{"compound": "Ga2BiSb (gallium bismuth antimonide)", "space_group": "P-4m2", "system": "ordered P-4m2 structure with 17% unlike-atom pairs", "method": "PBEsol", "formation energy [eV/atom]": -0.04}